Cu₈Ga₇VO₁₆ (No. 12) | r2SCANh | volume per atom: 10.9 Å³/atom
Sc₄C₂Se (No. 63) | r2SCAN | surface energy γ of the lowest-energy face in its most stable termination: 0.88 J/m² | work function ϕ of the energetically favoured termination of the easiest-to-form crystal face: 2.86 eV
Ba₃Lu₂O₆ (No. 139) | HSE06 (remark: or more) | m_e* (HSE06, heaviest direction): 50 m0
Y₂Ni₂Ga (No. 71) | r2SCAN | volume per atom: 18.4 Å³/atom
PdRh₂Se₄ (No. 12) | r2SCAN | total magnetic moment per atom: 0.00 μB/atom
SrTiSi₃O₉ (No. 188) | r2SCAN | total magnetic moment per atom: 0.00 μB/atom
Ag₆ScF₁₂ (No. 148) | r2SCAN+rVV10 | formation enthalpy: -1.90 eV atom⁻¹
Nd₄Bi₃Te (No. 139) | RPBE | RPBE-calculated hydrogen adsorption energy ΔE_H*: 0.55 eV | OH adsorption energy (RPBE): -0.79 eV | H adsorption energy minus OH adsorption energy (RPBE): 1.34 eV
La₆As₅Te (No. 12) | r2SCAN+rVV10 | formation enthalpy: -1.87 eV atom⁻¹
BaAu₂Zn₂ (No. 129) | r2SCAN+rVV10 | compression modulus: 70 GPa
beta-GaS (P63/mmc), interstitial Cl | the study of a defect in DD-RSH-CAM (with r2SCAN+rVV10's lattice and size correction) | DD-RSH-CAM donor ionization energy: 1.00 eV | DD-RSH-CAM acceptor transition level of the defect relative to the valence band maximum: 2.69 eV | depth of the deepest CTL from the closest band edge (DD-RSH-CAM functional): 1.00 eV
Mg₅Ta₄O₁₅ (No. 165) | r2SCAN | compression modulus: 176 GPa
Sr₄CdO₅ (No. 87) | G0W0 with the Bethe-Salpeter equation (from r2SCAN) | lowest zero-momentum exciton energy E_X (G0W0/BSE): 3.98 eV | calculated excitonic binding energy entering the optical bandgap: 0.36 eV
ScHf₅N₅ (No. 12) | LDA | ρ_calc: 12.63 g/cm^3 | energy above the convex hull of competing phases: 4 meV/atom | DOS at the Fermi level: 0.32 per eV per atom
HoFeCo (No. 74) | r2SCAN | modulus of elasticity in shear: 50 GPa | Young's modulus: 129 GPa
HfTa₃C₂ (No. 164) | r2SCAN | particle elongation (Gibbs–Wulff construction): 1 | equilibrium morphology flatness: 1.03 | surface area fraction of the dominant form on the equilibrium crystal shape: 72 % | average surface energy γ_avg of the Wulff particle: 2.60 J/m² | formation energy at a particle size of 5 nm: -0.374 eV atom⁻¹ | sphericity (Wulff construction): 0.88